First-principles data

Ba2ScO3F (space group P4/nmm) by r2SCAN shifted to the HSE06 gap → refractive index in the long-wavelength limit 1.87, high-frequency relative permittivity 3.50, RI at 589 nm 1.90, long-wavelength Δn 0.013, Δn(589 nm) 0.014, Abbe number 41
Na2FeTeO6 (space group R3) by r2SCAN+U shifted to the HSE06 gap → refractive index in the long-wavelength limit 2.14, high-frequency relative permittivity 4.59, RI at 589 nm 2.02, long-wavelength Δn 0.449, Δn(589 nm) 0.996, photon energy hν at the 1 per micron onset of direct absorption 1.67 eV
thallium scandium fluoride (Tl2ScF5) (space group C2/c) by r2SCAN shifted to the HSE06 gap → refractive index in the long-wavelength limit 1.77, high-frequency relative permittivity 3.13, RI at 589 nm 1.81, long-wavelength Δn 0.042, Δn(589 nm) 0.047, Abbe number 30
K3Ac2BiSe6 (space group C2/m) by r2SCAN+rVV10 shifted to the HSE06 gap → refractive index in the long-wavelength limit 2.40, high-frequency relative permittivity 5.76, RI at 589 nm 2.59, long-wavelength Δn 0.140, Δn(589 nm) 0.190, Abbe number 9.4
NaLiHgTe2 (space group C2/m) by r2SCAN+rVV10 shifted to the HSE06 gap → refractive index in the long-wavelength limit 2.71, high-frequency relative permittivity 7.33, RI at 589 nm 3.34, long-wavelength Δn 0.191, Δn(589 nm) 0.545, photon energy hν at the 1 per micron onset of direct absorption 1.64 eV
sodium lithium chloride (Na4LiCl5) (space group C2/m) by r2SCAN shifted to the HSE06 gap → refractive index in the long-wavelength limit 1.60, high-frequency relative permittivity 2.58, RI at 589 nm 1.62, long-wavelength Δn 0.000, Δn(589 nm) 0.000, Abbe number 49
CsRbSnTeS2 (space group C2/m) by r2SCAN+rVV10 shifted to the HSE06 gap → refractive index in the long-wavelength limit 2.10, high-frequency relative permittivity 4.39, RI at 589 nm 2.22, long-wavelength Δn 0.274, Δn(589 nm) 0.376, photon energy hν at the 1 per micron onset of direct absorption 2.82 eV
Ba3Fe3TaSi2O14 (space group P321) by r2SCAN+U shifted to the HSE06 gap → refractive index in the long-wavelength limit 1.87, high-frequency relative permittivity 3.48, RI at 589 nm 1.91, long-wavelength Δn 0.052, Δn(589 nm) 0.061, Abbe number 28
strontium tin sulfide (Sr2SnS4) (space group P2_1/c) by r2SCAN+rVV10 shifted to the HSE06 gap → refractive index in the long-wavelength limit 2.27, high-frequency relative permittivity 5.13, RI at 589 nm 2.38, long-wavelength Δn 0.049, Δn(589 nm) 0.056, Abbe number 14
Ba2(BO3)Br (space group P-3m1) by r2SCAN shifted to the HSE06 gap → refractive index in the long-wavelength limit 1.75, high-frequency relative permittivity 3.05, RI at 589 nm 1.77, long-wavelength Δn 0.029, Δn(589 nm) 0.031, Abbe number 46
C10H14MnN8O2 (space group P-1) by r2SCAN+rVV10 shifted to the HSE06 gap → refractive index in the long-wavelength limit 1.66, high-frequency relative permittivity 2.76, RI at 589 nm 1.68, long-wavelength Δn 0.272, Δn(589 nm) 0.292, Abbe number 43
PbPd(BO3)2 (space group R-3) by r2SCAN shifted to the HSE06 gap → refractive index in the long-wavelength limit 2.43, high-frequency relative permittivity 5.88, RI at 589 nm 2.69, long-wavelength Δn 0.175, Δn(589 nm) 0.188, Abbe number 5.2